Calculations on YNiGe [Pnma] (r2SCAN structure, axes b < a < c) with HSE06 hybrid DFT yield a product ρλ of resistivity and mean free path (constant mean free path, along a) of 19.0 ×10⁻¹⁶ Ω m², a product ρλ of resistivity and mean free path (constant mean free path, along b) of 11.1 ×10⁻¹⁶ Ω m², a product ρλ of resistivity and mean free path (constant mean free path, along c) of 22.0 ×10⁻¹⁶ Ω m² and a product ρλ of resistivity and mean free path (constant mean free path, from the conductivity's mean over directions) of 15.9 ×10⁻¹⁶ Ω m².
Calculations on one impact of a neutral 5 eV O atom on bare monoclinic HfO2(-111) (incident along the normal, aimed at a point 0.1 Å from the highest Hf atom, on a line that passes 1.69 Å from O at the top and 0.10 Å from Hf 0.9 Å below the top, slab at 0 K, depths below the host's highest atom, negative above it) with r²SCAN molecular dynamics (remark: one trajectory, not a mean) yield a depth of the projectile (at 55 fs) of -1.54 Å, a depth of the projectile (at 66.8 fs) of -1.97 Å, a depth of the projectile (at 80 fs) of -2.33 Å and a depth of the projectile (at 93 fs) of -2.69 Å.
Calculations on La<sub>Sr</sub> in tetragonal STO [#140] (charge +1, atom: Sr with 12 O at 2.64 to 2.90 Å, 3.9 Å from the defect) with PBEsol ΔSCF on r²SCAN geometries (remark: such values missed their lab check, which had only other elements) yield a core-level Sr 3d binding-energy shift (relative to the perfect crystal) of -0.07 eV.
With transition-state theory on HSE06-D3(BJ)//r²SCAN+rVV10, we obtain for the reaction N-H* + Ru(EtCp)2 → N-Ru(EtCp)* + EtCpH (Ru(EtCp)2 = bis(ethylcyclopentadienyl)ruthenium) at a full inhibitor layer of 1,2,4-triazole (bound by triazole + NH2* → C2H2N3* + NH3; 3.4 per nm²) on amorphous Si<sub>3</sub>N<sub>4</sub>, surface groups: 4.3 NH<sub>2</sub>/nm² + 4.3 NH/nm² (1.16 nm² cell, gas at 10 Pa) (remark: not checked against measurements; its edge-sharing tetrahedra may be unusually reactive; one patch of a glass that a learned potential made; the slab has a lower form; with estimated vibrations) a log10 of the net rate per site in s⁻¹, ignoring competing reactions (150 °C) of -31.0, a log10 of the net rate per site in s⁻¹, ignoring competing reactions (250 °C) of -25.3 and a log10 of the net rate per site in s⁻¹, ignoring competing reactions (350 °C) of -21.5.
Calculations on Al<sub>0.67</sub>Sc<sub>0.33</sub>N:Ga (16.7 cat%), layered hexagonal structure with the layers fixed flat (clamped to the wurtzite phase's (0001) plane at +3% biaxial strain, one quasi-random Al24Sc16Ga8N48 cell) with r²SCAN+rVV10 yield a volume per cation site of 21.75 Å³, a c/a ratio of 1.315 and a mean in-plane stress (positive if tensile) of -8.2 GPa.
With ωB97M-V//ωB97X-D3(BJ), we obtain for the gas-phase fragmentation of Si<sub>2</sub>F<sub>6</sub>⁺ to F⁺ and neutral SiF<sub>3</sub>SiF<sub>2</sub> (parent molecule: hexafluorodisilane) (remark: not checked against measurements) a dissociation energy at 0 K of 12.67 eV.
Calculations on Sb<sub>Si</sub> in 4H-silicon carbide (on the 2b site with 4 C neighbours at a mean 1.89 Å) with r²SCAN with HSE06 band edges + a hydrogenic model with r²SCAN's band mass (remark: the host's gap may be too narrow; this method missed its lab check) yield a transition level above valence band (+1/0) of 3.09 eV and a transition level below conduction band (+1/0) of 0.05 eV.
With r2SCAN meta-GGA, we obtain for C bound to the Ni vacancy in cubic trinickel silicide [#221] (C next to 5 Ni) (remark: rough, from a coarse k-mesh) a relaxation volume of 4.5 Å³.
Calculations on the dissociation of adsorbed CH<sub>3</sub>CH<sub>2</sub>NHCH<sub>3</sub> into adsorbed CH<sub>3</sub>CHNHCH<sub>3</sub> and H on Ru(10-15) with r²SCAN+rVV10//rev-vdW-DF2 (remark: not checked against measurements) yield a reaction energy (each species adsorbed separately) of -0.41 eV.
Calculations on an adatom of In on free-standing monolayer phosphorene with dielectric-dependent range-separated hybrid r²SCAN yield a most stable charge with Fermi level in mid gap of 1 e, a highest stable charge of 1 e and a lowest stable charge of 0.00 e.
Calculations on the gas-phase reaction Si(NHiPr)(NMe2)3 → Si(NMe2)3 + NHiPr with ωB97M(2)//PBE0-D3(BJ) (remark: not checked against measurements) yield a bond dissociation enthalpy at 298 K of 449.9 kJ/mol.
With PBE0-D3(BJ)//ωB97X-D3(BJ), we obtain for the gas-phase ion-pair formation e⁻ + SnEtCl → SnEt⁺ + Cl⁻ + e⁻ (remark: not checked against measurements) a thermochemical threshold energy at 0 K of 7.16 eV.